Simulation summary

NbMoSe$_4$, isolated sheet
functional: vdW-DF-cx
work function: 5.6 eV

TaWSe$_4$, isolated sheet
functional: PBE
work function: 5.3 eV

Ni$_2$SeTe, isolated sheet, +2.4% uniaxial strain along the shortest lattice vector, other dimensions fixed
functional: PBEsol
remark: doubtful
work function: 4.9 eV

V$_2$SSe$_3$, isolated sheet
functional: PBEsol
remark: doubtful
work function: 5.5 eV

ReSeTe, isolated sheet, in the unit cell of WSeTe
functional: PBEsol
work function: 4.3 eV

C, sheet
functional: rSCAN
remark: doubtful
work function: 4.3 eV

TaSe2, sheet
functional: PBE
work function: 5.4 eV

TaO$_2$ (tantalum(IV) oxide), isolated sheet
functional: PBEsol
work function: 5.2 eV

VS$_2$ (vanadium(IV) sulfide), isolated sheet, uniaxial strain ε$_{xx}$ = -0.75%, x ∥ shortest lattice vector
functional: LDA
remark: doubtful
work function: 6.2 eV

SnSeTe, isolated sheet
functional: HSE06
remark: doubtful: this k-mesh is coarse for a metal
work function: 5.3 eV

TaSnS4, sheet, +1.2% biaxial strain in its plane
functional: PBE
work function: 5.6 eV

MoTaSe$_4$, isolated sheet, in the unit cell of HfTaSe$_4$
functional: PBEsol
work function: 5.0 eV

LuLaTe$_6$, isolated sheet
functional: vdW-DF-C09
work function: 5.2 eV

NbS2, sheet
functional: PBEsol
work function: 6.1 eV

CuInAsCl, sheet
functional: RPBE
remark: doubtful
work function: 4.4 eV

NbSTe, isolated sheet
functional: PBE
remark: doubtful
work function: 5.4 eV

Hf$_2$Ti$_2$S$_4$TeSe$_3$, isolated sheet, uniaxial strain ε$_{xx}$ = +0.75%, x ∥ shortest lattice vector
functional: PBEsol
remark: doubtful
work function: 5.4 eV

NbSnS4, sheet, -0.75% uniaxial strain in its plane, at right angles to a shortest lattice vector
functional: PBEsol
work function: 5.7 eV

NbMoS$_4$, isolated sheet
functional: r2SCAN
work function: 6.2 eV

Sn$_2$S$_3$Se, isolated sheet, in the unit cell of Mo$_2$S$_3$Se
functional: PBEsol
remark: doubtful
work function: 5.3 eV

SnCuO2, sheet, +4.5% uniaxial strain in its plane, at right angles to a shortest lattice vector, other dimensions held
functional: PBE
remark: doubtful
work function: 5.2 eV

MoReSe$_4$, isolated sheet, +1.5% equibiaxial in-plane strain
functional: r2SCAN
work function: 4.5 eV

MoReS$_4$, isolated sheet, +1% equibiaxial in-plane strain
functional: optB88-vdW
work function: 4.6 eV

TiSe$_2$ (titanium(IV) selenide), isolated sheet
functional: PBE
work function: 5.3 eV